PBE predicts that trigonal Ti₃Co₃GeSi₂ (P31m, no. 157) has an a-axis length of 6.046 Å and a length of lattice vector c of 3.773 Å.
PBE gives a neutral Mn vacancy defect (Vac_Mn) in orthorhombic MnSO₄ (Cmcm, no. 63) (calculated in a cell of 36 atoms) a theoretical width of the largest electronic gap close to EF of 1.024 eV and a theoretical highest occupied to lowest unoccupied eigenvalue gap of 0.000 eV.